DFT results

distorted cubic TaN(100) without adsorbates, surface Ta atom (bonded to 5 N and H, and to C of the adsorbate; 0.7 Å below the adsorbate-free surface's top heavy atom) beside intact adsorbed Pt(MeCp)Me3, 0.65 nm⁻² coverage by r2SCAN+rVV10 (remark: the thin slab distorts; the surface is metastable, as it has a lower form; partly dissociated, with a bond stretched by over 18%) => shortest Ta–N bond length 2.16 angstrom, length of the longest tantalum–nitrogen bond 2.28 angstrom, tantalum–hydrogen bond length 2.26 angstrom, Ta–C(ads) bond length 2.77 angstrom